| crystal | space group | method | result |
|---|---|---|---|
| L10 PdZn | P4/mmm | DFT-r2SCAN | phonon-limited resistivity at 300 K along the most conductive direction (r2SCAN) 2.70 uOhm cm |
| CaRh2B2 | Fddd | DFT-r2SCAN | phonon-limited resistivity at 300 K along the most conductive direction (r2SCAN) 31.96 uOhm cm; maximum-to-minimum directional resistivity ratio from the r²SCAN functional 2.02; Ziman resistivity ρ_e-ph at T = 77 K (r²SCAN) 4.28 uOhm cm; temperature coefficient of resistivity (TCR) due to electron-phonon scattering at 300 K 0.418 % per K; electron transport lifetime τ_tr at 300 K (Drude model, r2SCAN) 22.0 fs; unscreened plasma frequency ω_p from the r²SCAN functional 2.40 eV |
| LaAu5In | I-4m2 | DFT-r2SCAN | phonon-limited resistivity at 300 K along the most conductive direction (r2SCAN) 27.53 uOhm cm |
| BaPtSb | P-6m2 | DFT-r2SCAN | phonon-limited resistivity at 300 K along the most conductive direction (r2SCAN) 30.21 uOhm cm; maximum-to-minimum directional resistivity ratio from the r²SCAN functional 11.88; Ziman resistivity ρ_e-ph at T = 77 K (r²SCAN) 9.79 uOhm cm; phonon-limited temperature coefficient of resistivity α (r2SCAN, 300 K) 0.34 % per K; electron transport lifetime τ_tr at 300 K (Drude model, r2SCAN) 6.1 fs; unscreened plasma frequency ω_p from the r²SCAN functional 4.30 eV |
| Li2MgGa2 | R-3m | DFT-r2SCAN | phonon-limited resistivity at 300 K along the most conductive direction (r2SCAN) 19.57 uOhm cm; maximum-to-minimum directional resistivity ratio from the r²SCAN functional 1.72; Ziman resistivity ρ_e-ph at T = 77 K (r²SCAN) 5.45 uOhm cm; phonon-limited temperature coefficient of resistivity α (r2SCAN, 300 K) 0.35 % per K; electron transport lifetime τ_tr at 300 K (Drude model, r2SCAN) 7.1 fs; unscreened plasma frequency ω_p from the r²SCAN functional 5.05 eV |
| inverse perovskite Ca3TlN | - | DFT-r2SCAN | phonon-limited resistivity at 300 K along the most conductive direction (r2SCAN) 33.14 uOhm cm; maximum-to-minimum directional resistivity ratio from the r²SCAN functional 1; ρ_ph(77 K) from Ziman's resistivity formula 6.55 uOhm cm; phonon-limited temperature coefficient of resistivity α (r2SCAN, 300 K) 0.354 % per K; electron transport lifetime τ_tr at 300 K (Drude model, r2SCAN) 10.3 fs; unscreened plasma frequency ω_p from the r²SCAN functional 3.78 eV |
| KCu2Te2 | I4/mmm | DFT-r2SCAN | phonon-limited resistivity at 300 K along the most conductive direction (r2SCAN) 25.16 uOhm cm; maximum-to-minimum directional resistivity ratio from the r²SCAN functional 17.26; Ziman resistivity ρ_e-ph at T = 77 K (r²SCAN) 7.93 uOhm cm; phonon-limited temperature coefficient of resistivity α (r2SCAN, 300 K) 0.343 % per K; electron transport lifetime τ_tr at 300 K (Drude model, r2SCAN) 13.5 fs; unscreened plasma frequency ω_p from the r²SCAN functional 3.14 eV |
| Ba3Ge2C6H3 | P3m1 | DFT-r2SCAN | phonon-limited resistivity at 300 K along the most conductive direction (r2SCAN) 11.61 uOhm cm; maximum-to-minimum directional resistivity ratio from the r²SCAN functional 196.06; Ziman resistivity ρ_e-ph at T = 77 K (r²SCAN) 2.26 uOhm cm; temperature coefficient of resistivity (TCR) due to electron-phonon scattering at 300 K 0.639 % per K; electron transport lifetime τ_tr at 300 K (Drude model, r2SCAN) 38.0 fs; unscreened plasma frequency ω_p from the r²SCAN functional 2.72 eV |
| LiCu2P2 | I4/mmm | DFT-r2SCAN | phonon-limited resistivity at 300 K along the most conductive direction (r2SCAN) 8.52 uOhm cm; maximum-to-minimum directional resistivity ratio from the r²SCAN functional 1.3; Ziman resistivity ρ_e-ph at T = 77 K (r²SCAN) 1.37 uOhm cm; phonon-limited temperature coefficient of resistivity α (r2SCAN, 300 K) 0.38 % per K; electron transport lifetime τ_tr at 300 K (Drude model, r2SCAN) 20.3 fs; unscreened plasma frequency ω_p from the r²SCAN functional 4.90 eV |
| Ni3ZnN | Pm-3m | DFT-r2SCAN | phonon-limited resistivity at 300 K along the most conductive direction (r2SCAN) 58.63 uOhm cm |
| Heusler Ru2TiAl | - | DFT-r2SCAN | phonon-limited resistivity at 300 K along the most conductive direction (r2SCAN) 23.13 uOhm cm; maximum-to-minimum directional resistivity ratio from the r²SCAN functional 1; Ziman resistivity ρ_e-ph at T = 77 K (r²SCAN) 2.65 uOhm cm; phonon-limited temperature coefficient of resistivity α (r2SCAN, 300 K) 0.38 % per K; Drude transport lifetime τ_tr at T = 300 K 8.9 fs; unscreened plasma frequency ω_p from the r²SCAN functional 4.87 eV |
| NaLaPd4 | F-43m | DFT-r2SCAN | phonon-limited resistivity at 300 K along the most conductive direction (r2SCAN) 55.49 uOhm cm; maximum-to-minimum directional resistivity ratio from the r²SCAN functional 1; Ziman resistivity ρ_e-ph at T = 77 K (r²SCAN) 11.71 uOhm cm; phonon-limited temperature coefficient of resistivity α (r2SCAN, 300 K) 0.344 % per K; electron transport lifetime τ_tr at 300 K (Drude model, r2SCAN) 15.9 fs; unscreened plasma frequency ω_p from the r²SCAN functional 2.35 eV |
| HfBeB | P-6m2 | DFT-r2SCAN | phonon-limited resistivity at 300 K along the most conductive direction (r2SCAN) 10.30 uOhm cm; maximum-to-minimum directional resistivity ratio from the r²SCAN functional 1.15; Ziman resistivity ρ_e-ph at T = 77 K (r²SCAN) 1.07 uOhm cm; phonon-limited temperature coefficient of resistivity α (r2SCAN, 300 K) 0.462 % per K; electron transport lifetime τ_tr at 300 K (Drude model, r2SCAN) 12.5 fs; unscreened plasma frequency ω_p from the r²SCAN functional 6.03 eV |
| CsCl-type YbCd | - | DFT-r2SCAN | phonon-limited resistivity at 300 K along the most conductive direction (r2SCAN) 11.77 uOhm cm; maximum-to-minimum directional resistivity ratio from the r²SCAN functional 1; Ziman resistivity ρ_e-ph at T = 77 K (r²SCAN) 2.58 uOhm cm; phonon-limited temperature coefficient of resistivity α (r2SCAN, 300 K) 0.341 % per K; electron transport lifetime τ_tr at 300 K (Drude model, r2SCAN) 19.5 fs; unscreened plasma frequency ω_p from the r²SCAN functional 4.61 eV |
| MoTc2Si | Fm-3m | DFT-r2SCAN | phonon-limited resistivity at 300 K along the most conductive direction (r2SCAN) 28.23 uOhm cm; maximum-to-minimum directional resistivity ratio from the r²SCAN functional 1; Ziman resistivity ρ_e-ph at T = 77 K (r²SCAN) 3.86 uOhm cm; phonon-limited temperature coefficient of resistivity α (r2SCAN, 300 K) 0.37 % per K; electron transport lifetime τ_tr at 300 K (Drude model, r2SCAN) 8.9 fs; unscreened plasma frequency ω_p from the r²SCAN functional 4.41 eV |
| IrPtCuBe | P4/nmm | DFT-r2SCAN | phonon-limited resistivity at 300 K along the most conductive direction (r2SCAN) 8.86 uOhm cm; maximum-to-minimum directional resistivity ratio from the r²SCAN functional 1.94; Ziman resistivity ρ_e-ph at T = 77 K (r²SCAN) 1.85 uOhm cm; phonon-limited temperature coefficient of resistivity α (r2SCAN, 300 K) 0.363 % per K; electron transport lifetime τ_tr at 300 K (Drude model, r2SCAN) 10.7 fs; unscreened plasma frequency ω_p from the r²SCAN functional 6.59 eV |
| PdIn2 | Fm-3m | DFT-r2SCAN | phonon-limited resistivity at 300 K along the most conductive direction (r2SCAN) 5.95 uOhm cm; maximum-to-minimum directional resistivity ratio from the r²SCAN functional 1; Ziman resistivity ρ_e-ph at T = 77 K (r²SCAN) 1.19 uOhm cm; phonon-limited temperature coefficient of resistivity α (r2SCAN, 300 K) 0.35 % per K; electron transport lifetime τ_tr at 300 K (Drude model, r2SCAN) 12.3 fs; unscreened plasma frequency ω_p from the r²SCAN functional 8.20 eV |
| CaRu2P2 | I4/mmm | DFT-r2SCAN | phonon-limited resistivity at 300 K along the most conductive direction (r2SCAN) 16.57 uOhm cm; maximum-to-minimum directional resistivity ratio from the r²SCAN functional 1.32; Ziman resistivity ρ_e-ph at T = 77 K (r²SCAN) 2.86 uOhm cm; phonon-limited temperature coefficient of resistivity α (r2SCAN, 300 K) 0.38 % per K; electron transport lifetime τ_tr at 300 K (Drude model, r2SCAN) 14.1 fs; unscreened plasma frequency ω_p from the r²SCAN functional 4.20 eV |
| LuPd2Sn | Fm-3m | DFT-r2SCAN | phonon-limited resistivity at 300 K along the most conductive direction (r2SCAN) 41.84 uOhm cm; maximum-to-minimum directional resistivity ratio from the r²SCAN functional 1; Ziman resistivity ρ_e-ph at T = 77 K (r²SCAN) 9.68 uOhm cm; phonon-limited temperature coefficient of resistivity α (r2SCAN, 300 K) 0.339 % per K; electron transport lifetime τ_tr at 300 K (Drude model, r2SCAN) 4.9 fs; unscreened plasma frequency ω_p from the r²SCAN functional 4.90 eV |
| NbZn2Ga | P42/mmc | DFT-r2SCAN | phonon-limited resistivity at 300 K along the most conductive direction (r2SCAN) 6.79 uOhm cm; maximum-to-minimum directional resistivity ratio from the r²SCAN functional 1.04; ρ_ph(77 K) from Ziman's resistivity formula 0.86 uOhm cm; phonon-limited temperature coefficient of resistivity α (r2SCAN, 300 K) 0.37 % per K; electron transport lifetime τ_tr at 300 K (Drude model, r2SCAN) 27.9 fs; unscreened plasma frequency ω_p from the r²SCAN functional 5.01 eV |
| ThS | Fm-3m | DFT-r2SCAN | phonon-limited resistivity at 300 K along the most conductive direction (r2SCAN) 11.41 uOhm cm |
| ThReB4 | Cmmm | DFT-r2SCAN | phonon-limited resistivity at 300 K along the most conductive direction (r2SCAN) 16.31 uOhm cm; maximum-to-minimum directional resistivity ratio from the r²SCAN functional 1.99; Ziman resistivity ρ_e-ph at T = 77 K (r²SCAN) 2.22 uOhm cm; phonon-limited temperature coefficient of resistivity α (r2SCAN, 300 K) 0.459 % per K; Drude transport lifetime τ_tr at T = 300 K 22.7 fs; unscreened plasma frequency ω_p from the r²SCAN functional 3.07 eV |
| LaOs2Ge2 | I4/mmm | DFT-r2SCAN | phonon-limited resistivity at 300 K along the most conductive direction (r2SCAN) 15.16 uOhm cm; maximum-to-minimum directional resistivity ratio from the r²SCAN functional 2.34; Ziman resistivity ρ_e-ph at T = 77 K (r²SCAN) 4.58 uOhm cm; phonon-limited temperature coefficient of resistivity α (r2SCAN, 300 K) 0.352 % per K; Drude transport lifetime τ_tr at T = 300 K 11.6 fs; unscreened plasma frequency ω_p from the r²SCAN functional 4.14 eV |
| Li2PtSn | F-43m | DFT-r2SCAN | phonon-limited resistivity at 300 K along the most conductive direction (r2SCAN) 9.05 uOhm cm; maximum-to-minimum directional resistivity ratio from the r²SCAN functional 1; Ziman resistivity ρ_e-ph at T = 77 K (r²SCAN) 1.67 uOhm cm; phonon-limited temperature coefficient of resistivity α (r2SCAN, 300 K) 0.36 % per K; electron transport lifetime τ_tr at 300 K (Drude model, r2SCAN) 10.0 fs; unscreened plasma frequency ω_p from the r²SCAN functional 7.35 eV |
| Y2B3H | R-3m | DFT-r2SCAN | phonon-limited resistivity at 300 K along the most conductive direction (r2SCAN) 22.43 uOhm cm; maximum-to-minimum directional resistivity ratio from the r²SCAN functional 1.26; Ziman resistivity ρ_e-ph at T = 77 K (r²SCAN) 2.08 uOhm cm; temperature coefficient of resistivity (TCR) due to electron-phonon scattering at 300 K 0.457 % per K; electron transport lifetime τ_tr at 300 K (Drude model, r2SCAN) 10.9 fs; unscreened plasma frequency ω_p from the r²SCAN functional 4.31 eV |
| BaAl3Si | I4mm | DFT-r2SCAN | phonon-limited resistivity at 300 K along the most conductive direction (r2SCAN) 20.36 uOhm cm; maximum-to-minimum directional resistivity ratio from the r²SCAN functional 3.46; Ziman resistivity ρ_e-ph at T = 77 K (r²SCAN) 3.70 uOhm cm; phonon-limited temperature coefficient of resistivity α (r2SCAN, 300 K) 0.376 % per K; Drude transport lifetime τ_tr at T = 300 K 9.9 fs; unscreened plasma frequency ω_p from the r²SCAN functional 4.30 eV |
| SrPdSi | P213 | DFT-r2SCAN | phonon-limited resistivity at 300 K along the most conductive direction (r2SCAN) 28.98 uOhm cm; maximum-to-minimum directional resistivity ratio from the r²SCAN functional 1; Ziman resistivity ρ_e-ph at T = 77 K (r²SCAN) 4.45 uOhm cm; phonon-limited temperature coefficient of resistivity α (r2SCAN, 300 K) 0.37 % per K; Drude transport lifetime τ_tr at T = 300 K 25.8 fs; unscreened plasma frequency ω_p from the r²SCAN functional 2.56 eV |
| NaAg2 | Fd-3m | DFT-r2SCAN | phonon-limited resistivity at 300 K along the most conductive direction (r2SCAN) 6.08 uOhm cm; maximum-to-minimum directional resistivity ratio from the r²SCAN functional 1; Ziman resistivity ρ_e-ph at T = 77 K (r²SCAN) 1.27 uOhm cm; phonon-limited temperature coefficient of resistivity α (r2SCAN, 300 K) 0.344 % per K; electron transport lifetime τ_tr at 300 K (Drude model, r2SCAN) 21.6 fs; unscreened plasma frequency ω_p from the r²SCAN functional 6.11 eV |
| CaNi2Ge2 | I4/mmm | DFT-r2SCAN | phonon-limited resistivity at 300 K along the most conductive direction (r2SCAN) 16.69 uOhm cm; maximum-to-minimum directional resistivity ratio from the r²SCAN functional 1.15; Ziman resistivity ρ_e-ph at T = 77 K (r²SCAN) 3.26 uOhm cm; temperature coefficient of resistivity (TCR) due to electron-phonon scattering at 300 K 0.36 % per K; electron transport lifetime τ_tr at 300 K (Drude model, r2SCAN) 9.4 fs; unscreened plasma frequency ω_p from the r²SCAN functional 5.34 eV |
| ThPaB4C2 | Pmm2 | DFT-r2SCAN | phonon-limited resistivity at 300 K along the most conductive direction (r2SCAN) 17.57 uOhm cm; maximum-to-minimum directional resistivity ratio from the r²SCAN functional 2.37; Ziman resistivity ρ_e-ph at T = 77 K (r²SCAN) 1.93 uOhm cm; phonon-limited temperature coefficient of resistivity α (r2SCAN, 300 K) 0.48 % per K; electron transport lifetime τ_tr at 300 K (Drude model, r2SCAN) 19.2 fs; unscreened plasma frequency ω_p from the r²SCAN functional 3.28 eV |
| Sc2Mg3Cd3 | P-4m2 | DFT-r2SCAN | phonon-limited resistivity at 300 K along the most conductive direction (r2SCAN) 11.73 uOhm cm; maximum-to-minimum directional resistivity ratio from the r²SCAN functional 1.18; Ziman resistivity ρ_e-ph at T = 77 K (r²SCAN) 2.24 uOhm cm; phonon-limited temperature coefficient of resistivity α (r2SCAN, 300 K) 0.358 % per K; Drude transport lifetime τ_tr at T = 300 K 19.4 fs; unscreened plasma frequency ω_p from the r²SCAN functional 4.39 eV |
| La2Ni2I | Ama2 | DFT-r2SCAN | phonon-limited resistivity at 300 K along the most conductive direction (r2SCAN) 95.64 uOhm cm; maximum-to-minimum directional resistivity ratio from the r²SCAN functional 11.33; Ziman resistivity ρ_e-ph at T = 77 K (r²SCAN) 30.21 uOhm cm; phonon-limited temperature coefficient of resistivity α (r2SCAN, 300 K) 0.348 % per K; electron transport lifetime τ_tr at 300 K (Drude model, r2SCAN) 10.2 fs; unscreened plasma frequency ω_p from the r²SCAN functional 1.78 eV |